Simulation summary

CoKNi$_{2}$O$_{6}$ (C2/c, monoclinic), (001)-oriented surface, spin-paired calculation | r2SCAN+U | γ$_{surf}$ 0.43 J/m^2
HfMo (Pm-3m), (310) surface | r²SCAN | γ$_{surf}$ 2.14 J/m^2
F$_{2}$Sr$_{2}$Te (I4/mmm, tetragonal), (001)-oriented surface | r²SCAN | γ$_{surf}$ 0.66 J/m^2
HfZr2N4 (Fd-3m), (310) surface | r²SCAN | γ$_{surf}$ 1.97 J/m^2
N-phase sodium metaniobate, (01$\bar{1}$2)-oriented surface | r²SCAN | γ$_{surf}$ 0.88 J/m^2
MgNiO2 (I41/amd), (100) surface | r2SCAN+U | γ$_{surf}$ 1.12 J/m^2
NbW$_{3}$ (R$\bar{3}$m, rhombohedral), (02$\bar{2}$1)-oriented surface | r²SCAN | γ$_{surf}$ 3.58 J/m^2
NaSe$_{2}$Zr (R$\bar{3}$m, rhombohedral), (10$\bar{1}$4)-oriented surface | r²SCAN | γ$_{surf}$ 0.35 J/m^2
Ta2Ru4ZnSn (R-3m), (11-26) surface | r²SCAN | γ$_{surf}$ 2.82 J/m^2
MgPd2Ag (I4/mmm), (112) surface | r²SCAN | γ$_{surf}$ 1.22 J/m^2
Be$_{2}$Sc (P6/mmm, hexagonal), (11$\bar{2}$2)-oriented surface | r²SCAN (remark: perhaps lowered by a distortion) | γ$_{surf}$ 1.59 J/m^2
cadmium diarsenide (C222$_{1}$, orthorhombic), (110)-oriented surface | r²SCAN | γ$_{surf}$ 0.31 J/m^2
Rb$_{2}$Sn$_{2}$Te$_{3}$ (I2$_{1}$3, cubic), (321)-oriented surface | r²SCAN | γ$_{surf}$ 0.17 J/m^2
INZn$_{2}$ (Pbca, orthorhombic), (101)-oriented surface | r2SCAN+rVV10 | γ$_{surf}$ 0.69 J/m^2
STe$_{3}$Zn$_{4}$ (Pmc2$_{1}$, orthorhombic), (110)-oriented surface | r²SCAN | γ$_{surf}$ 0.29 J/m^2
C$_{9}$MgSi$_{9}$ (P3m1, trigonal), (11$\bar{2}$1)-oriented surface | GGA-PBEsol (remark: may be polar) | γ$_{surf}$ 3.06 J/m^2